Calculated properties

When the isolated neutral Be–Na diatomic system (lowest electronic state found, relative to the separated-atom limit) is calculated with scalar-relativistic MP2 (remark: not checked against measurements), the interatomic potential at 0.25 Å is 708.5 eV, the interatomic potential at 0.3 Å is 498.3 eV, the interatomic potential at 0.35 Å is 373.1 eV, the interatomic potential at 0.4 Å is 282.3 eV, the interatomic potential at 0.45 Å is 212.4 eV and the interatomic potential at 0.5 Å is 159.8 eV.
We ran r2SCAN+rVV10 on the reaction Ru(EtCp)2 → C14H17Ru* + H* (by C-H scission; Ru(EtCp)2 = bis(ethylcyclopentadienyl)ruthenium) at a full inhibitor layer of pivalic acid (bound by tBuCOOH → C5H9O2* + ½ H2; 3.8 per nm²), less one molecule per cell, on clean Ru(0001) surface (simulation cell cross-section 1.57 nm²) (remark: not checked against measurements; the inhibitors move aside, over an unknown barrier) and found that its reaction energy before product desorption, relative to the separated reactants is -0.61 eV.
We ran ωB97M-V//r2SCAN+rVV10 on 1,3-dimethylimidazol-2-ylidene adsorbed on amorphous SiO2 with 4.1 F per nm² (coverage 0.69 per nm², intact) (remark: not checked against measurements; one small patch, and a learned potential made the glass; the surface is metastable, as it has a lower form) and found that its adsorption energy, defined as E(adsorbate/surface) − E(surface) − E(free adsorbate) is -1.54 eV.
When the dissociation of adsorbed CH3N(CH)CH3 into adsorbed CH3N(C)CH3 and H on Cu(111) is calculated with RPBE//rev-vdW-DF2, the ETS − EIS, with the adsorbed reactant as initial state is 0.74 eV.
When the MoO2(OH)-OMoO2OH + 2 HF reaction (aqueous, Mo-O cleavage, MoO3 cluster model) (1 M pre-complexed etchant, +3 explicit H2O, new metal-ligand bond forms first) is calculated with LC-ωPBE-D3(BJ)/SMD//B3LYP-D4 (remark: this method missed its lab check; includes the metal's uptake of water; the metal may hold too few waters; forms with a further bridge, which can be much lower, were left out), the relative Gibbs energy of IM3 (bond unbroken, new non-aqua ligand on the metal center, separated reactants = 0, 25 °C) is -19.6 kJ mol⁻¹ and the free energy of the product complex with respect to the isolated reactants at 25 °C is 6.1 kJ mol⁻¹.
We ran r2SCAN on a Ga atom (bonded to 5 O; 3.48 Å from the defect) at an O vacancy (charge +2; the missing O was bonded to 1 In, 2 Ga and 1 Zn; nearest metals In at 2.2 Å, Zn at 2.4 Å, Ga at 2.5 Å, Ga at 2.8 Å and In at 3.1 Å) in amorphous InGaZnO4 generated with a cooling rate of 3 K/ps (remark: not checked against measurements; a learned potential made the glass; without the cell's charged background, about 0.2 eV higher per unit of positive charge; with the core hole its sign may differ) and found that its initial-state ΔBE(Ga 1s) vs. the Ga mean in the defect-free film is 0.37 eV and its Ga 1s binding energy shift without final-state effects, relative to the same atom in the absence of the defect is 0.11 eV.
When the exchange of a host Y atom with a neighboring Y vacancy in YSi (yttrium monosilicide) (Cmcm) (jump distance 3.54 Å, fractional displacement (0, 0.28, -0.5)) is calculated with PBEsol (remark: not checked against measurements), the activation barrier for the jump is 2.71 eV.
We ran r2SCAN on Sn substituting for Au at the unstable stacking fault for 1/6[11-2] slip on (111) in Au (gold) (Fm-3m) and found that its net atomic charge of Sn from Bader analysis, site nearest the fault plane is 0.89 e, its d_min(Sn–X) at the site nearest the fault plane, X = any neighboring atom is 2.872 Å, its Bader charge of Sn far from the fault is 0.90 e, its shortest interatomic distance to Sn at a site far from the fault is 2.936 Å and its V_rel (far from the fault) is 5.0 Å^3.